Simulation summary

a free-standing (001) film of 6 cation layers cut from monoclinic (P21/c) HfO2, 2×1 cell, bare, doped with 2 N for O and 1 O vacancy per 53 Å² cell, dopants in the outermost cation layer by r2SCAN+rVV10 (remark: not checked against measurements) → mean number of cations bound to N 4, average N bond length 2.140 Å, mean N Bader charge -1.70 e, minimum N–N separation 5.15 Å, shortest N–V_O distance 3.31 Å, mean Δ(bond vector) far from dopants 0.02 Å
wurtzite BeO (P63mc, No. 186), substitutional copper on the beryllium site by HSE06 (remark: this method missed its lab check on levels) → zero-phonon line energy E_ZPL for capture of an electron by the defect with charge 0 5.40 eV, reorganisation energy λ for electron capture by a centre of charge 0 1.05 eV, average phonon energy for electron capture in charge state 0 110 meV, lower bound on the electron–phonon coupling strength (Huang–Rhys S) for electron capture at defect charge 0 9.6, classical nonradiative multiphonon (NMP) barrier for electron capture in charge state 0 4.51 eV, E_em (radiative e⁻ capture, initial charge 0) 4.35 eV
gas-phase reaction Zr(OMe)3(OEt) → Zr(OMe)3 + OEt by ωB97M(2)//PBE0-D3(BJ) (remark: not checked against measurements) → bond dissociation energy at 298 K (as an enthalpy) 469.1 kJ mol⁻¹
8-cation-layer α-Al2O3(01-12) slab (corundum, R-3c) in vacuum, planes indexed using lattice constants 4.8, 4.8, 13.0 Å, after adsorption of 1 HF on each face of the 24 Å² cell by r2SCAN+rVV10 (remark: not checked against measurements; sensitive to the arrangement of H; the k-mesh can miss a band edge) → χ (bulk CBM, two-surface average) 1.51 eV
the hcp Ru(0001) / 3.5 O atoms per nm² / fcc Rh(111) junction, listed from the bottom up, strained by up to 0.3%, close-packed rows parallel by r2SCAN (remark: this method missed its lab check; an idealized interface; the parted faces rebuild; it has moments that may be an artifact; a lower structure may exist) → work of separation W_sep at the weakest plane 3.31 J/m²
L21 AlCu2Sc by RPBE (remark: not checked against measurements) → ρ₀λ figure of merit in the constant-mean-free-path approximation 12.5 ×10⁻¹⁶ Ω m²
NiSi (Pnma, No. 62), substitutional platinum on the silicon site by PBEsol + defect scattering theory (remark: not checked against measurements) → direction-averaged residual resistivity per atomic percent in the dilute limit 12.6 μΩ cm per at.%
gas-phase dissociative ionization e⁻ + TMDSO → CH3SiHOSiH(CH3)2 + CH3⁺ + 2 e⁻, parent molecule: 1,1,3,3-tetramethyldisiloxane by r2SCAN-D4//ωB97X-D3(BJ) (remark: not checked against measurements) → thermodynamic threshold energy at 0 K 13.80 eV
H-elimination step cyclo[CH2CH2CH2CH2CH2CH2CH2CH]* → cyclo[CH2CH2CH2CH2CH2CH2CHCH]* + H* on an IrAl(110) slab with Al/Ir termination by harmonic transition-state theory on r2SCAN+rVV10//rev-vdW-DF2 (remark: the same calculation in rev-vdW-DF2 missed its lab check on barriers) → decadic logarithm of the forward rate coefficient in s⁻¹ at 200 °C 8.6, decadic logarithm of the forward rate coefficient in s⁻¹ at 300 °C 9.4, decadic logarithm of the forward rate coefficient in s⁻¹ at 400 °C 10.0, log10 of the backward rate constant in site⁻¹ s⁻¹ at 300 °C and unit coverages 0.2
Si, vacancy-fluorine pair (V(Si)–F(i)), charge 0, spin 1/2, about Cs symmetry, nucleus: Si with 4 Si at 2.34 to 2.37 Å, 6.06 Å from the atom with the most spin, mean of 2 alike by HSE06 → atomic spin population (Voronoi partitioning) 0.016 electrons, net s-electron spin within the atom's projector augmented-wave sphere 0.002 electrons, p-orbital spin population in the atom's PAW sphere 0.007 electrons
bare bixbyite In2O3(111), surface In atom (bonded to 4 O, and to Cl of the adsorbate; 1.0 Å below the adsorbate-free surface's top heavy atom) beside reacted MoO2Cl2 (split into ClMoO2 (on In and O) and Cl (on In)), coverage 0.56 per nm² by HSE06 ΔSCF on r2SCAN+rVV10 geometries (remark: its lab check passed, but had no case like this; other products may be lower) → In 3d5/2 core-level shift with respect to the substrate line 0.58 eV
bare Ru(0001), reaction RuCp2 → C10H9Ru* + H* (by C-H scission; RuCp2 = bis(cyclopentadienyl)ruthenium) at a full inhibitor layer of trimethoxy(propyl)silane (bound by Si(nPr)(OMe)3 → SiC6H15O3* + ½ H2; 1.9 per nm²), less one molecule per cell,, 1.57 nm² cell, gas at 10 Pa by transition-state theory on rev-vdW-DF2//r2SCAN+rVV10 (remark: not checked against measurements; from a constrained structure, not a true saddle; the top may be a constrained point on the way into the layer; with estimated vibrations) → log10 of the net rate per site in s⁻¹ at 150 °C, ignoring competing reactions 0.7, log10 of the net rate per site in s⁻¹ at 250 °C, ignoring competing reactions 0.5, log10 of the net rate per site in s⁻¹ at 350 °C, ignoring competing reactions 0.4